Calculated properties

HSE06 + Boltzmann transport with a constant mean free path run on antiperovskite Sc₃AlC, r²SCAN geometry (remark: the same calculation in r2SCAN missed its lab check; its Fermi surface is small, so slight doping could change this greatly) finished: apparent carrier concentration from the magnitude of the mean Hall coefficient at 295 K = 0.0565 ×10²² cm⁻³, Hall mobility at 295 K divided by the mean free path in nm = 6.83 cm²/Vs
HSE06 + Boltzmann transport with a constant mean free path run on molybdenum osmium boride Mo₂OsB₂ in Pnnm, No. 58, r2SCAN-relaxed structure, c < a < b (remark: the same calculation in r2SCAN missed its lab check) finished: apparent carrier concentration from the magnitude of the mean Hall coefficient at 295 K = 5.46 ×10²² cm⁻³, Hall mobility at 295 K divided by the mean free path in nm = 0.913 cm²/Vs
PBEsol + Boltzmann transport with a constant mean free path run on Y-Cu-Sn compound YCu₂Sn₂ in P4/nmm, No. 129, r²SCAN geometry (remark: the same calculation in r2SCAN missed its lab check) finished: apparent carrier concentration from the magnitude of the mean Hall coefficient at 295 K = 2.47 ×10²² cm⁻³, Hall mobility at 295 K divided by the mean free path in nm = 1.56 cm²/Vs
r2SCAN + Boltzmann transport with a constant mean free path run on AuPb3 in I-42m, r2SCAN structure (remark: this method missed its lab check; the bands' parts of the mean Hall coefficient nearly cancel, so unequal scattering could change even its sign) finished: apparent carrier concentration from the magnitude of the mean Hall coefficient at 295 K = 10.9 ×10²² cm⁻³, Hall mobility at 295 K divided by the mean free path in nm = 0.277 cm²/Vs
r2SCAN+SOC + Boltzmann transport with a constant mean free path run on Zr₅Sb₃As in P6₃/mcm, No. 193, r²SCAN geometry (remark: the same calculation in r2SCAN missed its lab check) finished: apparent carrier concentration from the magnitude of the mean Hall coefficient at 295 K = 1.60 ×10²² cm⁻³, Hall mobility at 295 K divided by the mean free path in nm = 2.02 cm²/Vs
r2SCAN + Boltzmann transport with a constant mean free path run on Rh-Ga compound Rh₂Ga₉ in P2₁/c, No. 14, crystal structure from r2SCAN, cell edges b, a, c in order of increasing length (remark: this method missed its lab check) finished: apparent carrier concentration from the magnitude of the mean Hall coefficient at 295 K = 4.10 ×10²² cm⁻³, Hall mobility at 295 K divided by the mean free path in nm = 0.571 cm²/Vs
HSE06 + Boltzmann transport with a constant mean free path run on L21 Ni₂ZnGe, r²SCAN geometry (remark: the same calculation in r2SCAN missed its lab check) finished: apparent carrier concentration from the magnitude of the mean Hall coefficient at 295 K = 12.2 ×10²² cm⁻³, Hall mobility at 295 K divided by the mean free path in nm = 0.715 cm²/Vs
PBEsol + Boltzmann transport with a constant mean free path run on Nb-Be compound NbBe₁₂ in I4/mmm, No. 139, r²SCAN geometry (remark: the same calculation in r2SCAN missed its lab check) finished: apparent carrier concentration from the magnitude of the mean Hall coefficient at 295 K = 1.92 ×10²² cm⁻³, Hall mobility at 295 K divided by the mean free path in nm = 2.05 cm²/Vs
r2SCAN + Boltzmann transport with a constant mean free path run on Ca-Rh-Sn compound CaRhSn₂ in Cmcm, No. 63, r2SCAN-optimized geometry with lattice parameters a < c < b (remark: this method missed its lab check) finished: apparent carrier concentration from the magnitude of the mean Hall coefficient at 295 K = 2.44 ×10²² cm⁻³, Hall mobility at 295 K divided by the mean free path in nm = 1.35 cm²/Vs
PBEsol + Boltzmann transport with a constant mean free path run on La-Au-Sn compound LaAuSn in P6₃mc, No. 186, r²SCAN geometry (remark: the same calculation in r2SCAN missed its lab check; its Fermi surface is small, so slight doping could change this greatly) finished: apparent carrier concentration from the magnitude of the mean Hall coefficient at 295 K = 0.264 ×10²² cm⁻³, Hall mobility at 295 K divided by the mean free path in nm = 1.29 cm²/Vs
r2SCAN + Boltzmann transport with a constant mean free path run on Hf-Nb-Ga compound Hf₃Nb₂Ga₃ in P6₃/mcm, No. 193, r²SCAN geometry (remark: this method missed its lab check) finished: apparent carrier concentration from the magnitude of the mean Hall coefficient at 295 K = 0.803 ×10²² cm⁻³, Hall mobility at 295 K divided by the mean free path in nm = 2.49 cm²/Vs
r2SCAN + Boltzmann transport with a constant mean free path run on zirconium copper phosphide Zr₄CuP in P4/mcc, No. 124, r²SCAN geometry (remark: this method missed its lab check; the bands' parts of the mean Hall coefficient nearly cancel, so unequal scattering could change even its sign) finished: apparent carrier concentration from the magnitude of the mean Hall coefficient at 295 K = 4.47 ×10²² cm⁻³, Hall mobility at 295 K divided by the mean free path in nm = 0.799 cm²/Vs